Simulation summary

1. a-In–Ga–Zn–O with cation ratio In:Ga:Zn = 3:1:1, Ga atom (bonded to 4 O; 3.53 Å from the defect) at an O vacancy holding one H (charge -1; as H on metal; the missing O was bonded to 3 In; nearest metals In at 1.8 Å, In at 1.9 Å, In at 2.1 Å, Ga at 3.5 Å and In at 3.7 Å): HSE06 on r²SCAN geometries (remark: such values missed their lab check; a learned potential made the glass; it may ionize in a larger cell; metals trap two of the electrons, and in HSE06 such forms are almost never as stable as charge +1) ⁷¹Ga C_Q -22.9 MHz
2. amorphous InGaZnO4 (cooled at 270 K/ps), Ga atom (bonded to 4 O; 3.45 Å from the defect) at interstitial H (charge +1; as a hydroxyl; nearest metals Ga at 2.4 Å, Zn at 2.4 Å, Zn at 2.6 Å, Zn at 2.9 Å and Zn at 3.2 Å): HSE06 on r²SCAN geometries (remark: such values missed their lab check; a learned potential made the glass) ⁷¹Ga C_Q 16.7 MHz
3. a-In–Ga–Zn–O with cation ratio In:Ga:Zn = 1:3:2, Ga atom (bonded to 5 O; 3.64 Å from the defect) at an O vacancy (charge 0; the missing O was bonded to 3 Ga; nearest metals Ga at 1.4 Å, Ga at 1.6 Å, Ga at 3.3 Å, Zn at 3.3 Å and Zn at 3.3 Å): r2SCAN (remark: such values missed their lab check; a learned potential made the glass) ⁷¹Ga C_Q -17.7 MHz, electric-field-gradient (EFG) asymmetry η 0.49
4. a-In–Ga–Zn–O with cation ratio In:Ga:Zn = 1:1:2, Ga atom (with a share of the trapped electrons; neighbours O at 1.90, 1.93 and 2.14 Å; nearest metal Ga at 2.55 Å; 1.46 Å from the defect) at an O vacancy (charge 0; the missing O was bonded to 2 Ga and 1 Zn; nearest metals Ga at 1.5 Å, Ga at 1.8 Å, Ga at 3.2 Å, Zn at 3.3 Å and Zn at 3.4 Å): r2SCAN (remark: such values missed their lab check; a learned potential made the glass; includes a lasting rearrangement of the glass; the sign means little, as η is near 1) ⁷¹Ga C_Q 21.7 MHz, electric-field-gradient (EFG) asymmetry η 0.98
5. amorphous In-Ga-Zn oxide (In:Ga:Zn = 2:2:1), Ga atom (bonded to 4 O at 1.82 to 1.89 Å), defect-free, quenched sample 3: r2SCAN (remark: such values missed their lab check; a learned potential made the glass) ⁷¹Ga C_Q 12.0 MHz, electric-field-gradient (EFG) asymmetry η 0.22
6. amorphous gallium-zinc oxide (2:1 Ga:Zn), Ga atom (bonded to 4 O at 1.83 to 1.90 Å) (the highest in coupling of 3 such), defect-free quenched configuration #1: r2SCAN (remark: such values missed their lab check; a learned potential made the glass) ⁷¹Ga C_Q 9.6 MHz, electric-field-gradient (EFG) asymmetry η 0.70
7. amorphous In-Ga-Zn oxide (In:Ga:Zn = 2:1:1), Ga atom (bonded to 6 O at 1.87 to 2.13 Å), defect-free, quenched sample 4: HSE06 on r²SCAN geometries (remark: such values missed their lab check; a learned potential made the glass) ⁷¹Ga C_Q -16.4 MHz
8. am-Ga2O3, Ga atom (bonded to 4 O; 3.51 Å from the defect) at interstitial H (charge +1; as a hydroxyl; nearest metals Ga at 2.4 Å, Ga at 2.5 Å, Ga at 2.8 Å, Ga at 3.3 Å and Ga at 3.3 Å): r2SCAN (remark: such values missed their lab check; a learned potential made the glass; includes a lasting rearrangement of the glass) ⁷¹Ga C_Q -18.6 MHz, electric-field-gradient (EFG) asymmetry η 0.50
9. amorphous In-Ga-Zn oxide (In:Ga:Zn = 2:3:1), Ga atom (with a share of the trapped electrons; neighbours O at 1.94, 2.01 and 2.05 Å; nearest metal In at 2.68 Å; 1.8 Å from the defect) at an O vacancy holding one H (charge -1; as H on metal; the missing O was bonded to 1 In and 2 Ga; nearest metals Ga at 1.8 Å, Ga at 1.8 Å, In at 2.1 Å, Ga at 3.6 Å and Ga at 3.6 Å): r2SCAN (remark: such values missed their lab check; a learned potential made the glass; it may ionize in a larger cell; metals trap two of the electrons, and in HSE06 such forms are almost never as stable as charge +1) ⁷¹Ga C_Q -28.0 MHz, electric-field-gradient (EFG) asymmetry η 0.48
10. a-In–Ga–Zn–O with cation ratio In:Ga:Zn = 3:1:2, Ga atom (bonded to 4 O; 2.95 Å from the defect) at interstitial H (charge -1; as a hydroxyl; nearest metals Zn at 2.5 Å, Ga at 2.9 Å, In at 2.9 Å, Ga at 2.9 Å and In at 3.0 Å): LAK on r²SCAN geometries (remark: such values missed their lab check; a learned potential made the glass; it may ionize in a larger cell; metals trap two of the electrons, and in HSE06 such forms are almost never as stable as charge +1) ⁷¹Ga C_Q 11.8 MHz
11. a-In–Ga–Zn–O with cation ratio In:Ga:Zn = 1:2:1, Ga atom (bonded to 4 O; 3.99 Å from the defect) at an O vacancy holding one H (charge -1; as H on metal; the missing O was bonded to 2 In and 1 Ga; nearest metals Ga at 1.6 Å, In at 1.9 Å, In at 2.3 Å, In at 3.2 Å and Zn at 3.3 Å): HSE06 on r²SCAN geometries (remark: such values missed their lab check; a learned potential made the glass; metals trap two of the electrons, and in HSE06 such forms are almost never as stable as charge +1; the sign means little, as η is near 1) ⁷¹Ga C_Q -16.1 MHz
12. amorphous indium-gallium oxide (1:1 In:Ga), Ga atom (bonded to 4 O; 3.07 Å from the defect) at interstitial H (charge +1; as a hydroxyl; nearest metals Ga at 2.4 Å, Ga at 2.5 Å, In at 2.5 Å, In at 2.6 Å and Ga at 3.1 Å): r2SCAN (remark: such values missed their lab check; a learned potential made the glass) ⁷¹Ga C_Q 24.7 MHz, electric-field-gradient (EFG) asymmetry η 0.56
13. amorphous indium-gallium oxide (1:2 In:Ga), Ga atom (bonded to 6 O at 1.90 to 2.33 Å), defect-free quenched configuration #2: HSE06 on r²SCAN geometries (remark: such values missed their lab check; a learned potential made the glass) ⁷¹Ga C_Q 31.5 MHz
14. amorphous Ga-Zn oxide (Ga:Zn = 1:2), Ga atom (neighbours O at 1.92, 1.93, 1.95 and 1.97 Å; H at 1.68 Å; nearest metal Zn at 2.96 Å; 1.68 Å from the defect) at an O vacancy holding one H (charge +1; as H on metal; the missing O was bonded to 1 Ga and 3 Zn; nearest metals Ga at 1.8 Å, Zn at 1.9 Å, Zn at 2.4 Å, Zn at 3.0 Å and Zn at 3.2 Å): LAK on r²SCAN geometries (remark: such values missed their lab check; a learned potential made the glass) ⁷¹Ga C_Q 16.1 MHz, electric-field-gradient (EFG) asymmetry η 0.72
15. amorphous gallium-zinc oxide (1:1 Ga:Zn), Ga atom (bonded to 4 O; 3.79 Å from the defect) at an O vacancy holding two H (charge 0; as two H on metals; the missing O was bonded to 2 Ga and 1 Zn; nearest metals Ga at 1.8 Å, Zn at 1.9 Å, Ga at 2.2 Å, Zn at 3.2 Å and Ga at 3.2 Å): HSE06 on r²SCAN geometries (remark: such values missed their lab check; a learned potential made the glass) ⁷¹Ga C_Q 5.8 MHz
16. a-In–Ga–Zn–O with cation ratio In:Ga:Zn = 1:4:1, Ga atom (bonded to 5 O; 3.47 Å from the defect) at an O vacancy (charge 0; the missing O was bonded to 1 In and 2 Ga; nearest metals Ga at 1.6 Å, Ga at 1.7 Å, In at 2.0 Å, Ga at 3.0 Å and Ga at 3.3 Å): LAK on r²SCAN geometries (remark: such values missed their lab check; a learned potential made the glass) ⁷¹Ga C_Q -9.0 MHz
17. a-In–Ga–Zn–O with cation ratio In:Ga:Zn = 1:3:6, Ga atom (bonded to 4 O at 1.82 to 1.91 Å), defect-free quenched configuration #1: r2SCAN (remark: such values missed their lab check; a learned potential made the glass) ⁷¹Ga C_Q 11.8 MHz, electric-field-gradient (EFG) asymmetry η 0.67
18. a-In–Ga–Zn–O with cation ratio In:Ga:Zn = 2:1:2, Ga atom (bonded to 4 O; 3.69 Å from the defect) at an O vacancy holding two H (charge 0; as two H on metals; the missing O was bonded to 1 In, 1 Ga and 2 Zn; nearest metals Zn at 2.0 Å, Zn at 2.0 Å, Ga at 2.5 Å, In at 2.8 Å and Zn at 3.1 Å): r2SCAN (remark: such values missed their lab check; a learned potential made the glass; includes a lasting rearrangement of the glass) ⁷¹Ga C_Q -22.0 MHz, electric-field-gradient (EFG) asymmetry η 0.38
19. amorphous In-Ga oxide (In:Ga = 1:5), Ga atom (neighbours O at 1.82, 1.90, 1.97 and 1.98 Å; H at 1.74 Å; nearest metal Ga at 2.79 Å; 1.74 Å from the defect) at interstitial H (charge -1; as H on metal; nearest metals Ga at 1.7 Å, In at 2.0 Å, Ga at 3.1 Å, Ga at 3.2 Å and Ga at 3.2 Å): HSE06 on r²SCAN geometries (remark: such values missed their lab check; a learned potential made the glass; usually not the lowest form at this charge; includes a lasting rearrangement of the glass) ⁷¹Ga C_Q -6.7 MHz, electric-field-gradient (EFG) asymmetry η 0.50
20. a-In–Ga–Zn–O with cation ratio In:Ga:Zn = 10:1:1, Ga atom (bonded to 4 O at 1.80 to 1.88 Å) (the lower in coupling of 2 such), defect-free quenched configuration #4: HSE06 on r²SCAN geometries (remark: such values missed their lab check; a learned potential made the glass) ⁷¹Ga C_Q -14.7 MHz